SiO2(101) (α-cristobalite) with a surface hydroxyl density of 4.9 nm⁻² in the form of single silanols, etch step (*O)3Si(OH) + HF(g) + HF(g) → (*O)3SiF + HF(g) + H2O(g) (HF replacing OH, with a second HF as the proton's relay), 1.63 nm² cell
functional: ωB97M-V//r2SCAN+rVV10 with a CCSD(T) cluster correction
remark: r2SCAN+rVV10 missed its lab check on barriers
E(TS) − E(adsorbed state): 1.17 eV

H-covered Ge(001)-2×1, reaction SiH3(g) + H* → SiH4(g) (abstraction by a radical) at a surface Ge atom, 2.56 nm² cell
functional: r2SCAN+rVV10
remark: this method missed its lab check on barriers; no saddle was found
energy barrier measured from the start of the path: 0.00 eV
ΔE‡_overall, largest rise from any state to a subsequent one, desorption step included: 0.23 eV

β-Si3N4(0001) with 6.0 F and 6.0 NH per nm², ligand transfer F* + Si(CH3)3(NMe2) → NMe2* + SiF(CH3)3, which hands NMe2 to a top Si atom (originally bonded to 3 N and 1 F), 1.50 nm² cell
functional: ωB97M-V//r2SCAN+rVV10
remark: r2SCAN+rVV10 missed its lab check on barriers
E(TS) − E(adsorbed state): 2.11 eV
transition state energy with respect to the separated reactants: 1.55 eV
barrier for the reverse step, starting from the adsorbed products: 2.30 eV
max_(i<j) (E_j − E_i) along the reaction path, including desorption: 2.11 eV

clean Si(111)-2×2 with adatoms, reaction SbCl3(g) → SbCl2* + Cl* (dissociative adsorption; SbCl2 goes to the Si rest atom and Cl to the Si adatom) at an adatom and the nearest rest atom (bare Si and bare Si), 1.54 nm² cell
functional: RPBE//r2SCAN+rVV10
remark: r2SCAN+rVV10 missed its lab check on barriers
barrier height referenced to the adsorbed state: 0.04 eV
E_TS relative to separated reactants: -0.02 eV
overall activation energy, largest rise from any state to a later one: 0.04 eV